Formula & Space group & Case & Method & Result \\
\hline
BiSbTe$_{3}$ & P2/m, no. 10 & Pb at the Bi position (PbBi), 25% Pb-doped & PBE+D3(BJ) & a-axis length 7.477 angstrom; b-axis length 4.287 angstrom; lattice parameter c 10.39 angstrom; doped-site bond distance d$_{avg}$, averaged over the 6 nearest neighbours 3.172 angstrom; volume change per atom -0.944 % \\
MgNb2O6 & P-421m & Ir substituting for Nb (site 1 of 2), 1 in 8 & PBEsol & a-axis length 4.694 angstrom; lattice parameter c 9.325 angstrom; doped-site bond distance d$_{avg}$, averaged over the 6 nearest neighbours 1.965 angstrom; volume change per atom -0.657 % \\